Calculated properties

We ran GGA-PBEsol on Fe3C-type Pt₃Si and found that its net moment is 0.00 μB/atom.
When CaNi₂F₆ (space group Pbcn) is calculated with r2SCAN meta-GGA, the net moment is 0.00 μB/atom.
We ran r²SCAN+rVV10 on C-type Sc₂O₃ and found that its net moment is 0.00 μB/atom.
We ran r²SCAN+rVV10 on Sc2GeTe (space group R3m) and found that its net moment is 0.00 μB/atom.
When Sc3SiS2 (space group Cmcm) is calculated with r2SCAN meta-GGA, the net moment is 0.00 μB/atom.
We ran GGA-PBEsol on CuTa2Te4 (space group P21/m) and found that its net moment is 0.00 μB/atom.
When Ge₇MoTe₁₆ (space group C2) is calculated with r²SCANh, the net moment is 0.00 μB/atom.
When Ba₂CuIrO₆ (space group I4/m) is calculated with r2SCAN meta-GGA, the net moment is 0.00 μB/atom.
When Li₄Mn₃Cl₁₀ (space group Cm) is calculated with r²SCAN+U+rVV10 (remark: the magnetic order is undecided), the net moment is 0.15 μB/atom.
We ran r²SCAN+rVV10 on Rb₄Au₆Se₃S₂ (space group P-62c) and found that its net moment is 0.00 μB/atom.
We ran r2SCAN meta-GGA on Cd2SnSiN4 (space group Pmn21) and found that its net moment is 0.00 μB/atom.
When HfMoNi₆ (space group P-6m2) is calculated with r2SCAN meta-GGA, the net moment is 0.00 μB/atom.
When NiCuSnSb (space group Pmma) is calculated with r2SCAN meta-GGA, the net moment is 0.00 μB/atom.
We ran r²SCAN+rVV10 on fluorite-type CoSi₂ and found that its net moment is 0.00 μB/atom.
We ran r2SCAN meta-GGA on La5W2O12 (space group C2/m) (remark: the magnetic order is undecided) and found that its net moment is 0.00 μB/atom.
We ran r2SCAN meta-GGA on LiTi₇Al₂₄ (space group P4/mmm) and found that its net moment is 0.00 μB/atom.